We ran transition-state theory on HSE06-D3(BJ)//r²SCAN+rVV10 on tetrakis(ethylmethylamido)hafnium adsorbed on amorphous HfO2 surface with 6.7 F atoms per nm² (1.19 nm² supercell, gas pressure 10 Pa) (remark: not checked against measurements; crowded by its periodic images; one patch of a glass that a learned potential made; the slab has a lower form) and found that its log10 of the fractional coverage of physisorbed or chemisorbed intact molecules in equilibrium with the gas at 250 °C, not counting reactions is 0.0.